Computed values

Q: What does RPBE give for a 2-atom Pt cluster on bare RuO2(110) (unreacted with the surface) (remark: the same calculation in r2SCAN+rVV10 missed its lab check; the slab's magnetism may be an artefact; the heaped form may be barely stable, or a saddle)?
A: The energy of the heaped or upright form relative to the flat-lying form is 1.50 eV.

Q: What does r2SCAN+rVV10 give for Nb5 cluster adsorbed on clean RuAl(110) (without surface reaction) (remark: this method missed its lab check; the program warned about an electronic state; the slab's magnetism may be an artefact)?
A: The energy of the heaped or upright form relative to the flat-lying form is 1.33 eV.

Q: What does DFT (PBEsol) give for Zn2 cluster adsorbed on clean GaAs(110) (without surface reaction) (remark: the same calculation in r2SCAN+rVV10 missed its lab check)?
A: The energy of the heaped or upright form relative to the flat-lying form is 0.39 eV.

Task: estimate the rev-vdW-DF2 result for a 5-atom Fe cluster on bare β-Si3N4(0001) (unreacted with the surface) (remark: the same calculation in r2SCAN+rVV10 missed its lab check; an atom lies within the surface; the surface is metastable, as it has a lower form).
Answer: energy of the heaped or upright form relative to the flat-lying form 0.06 eV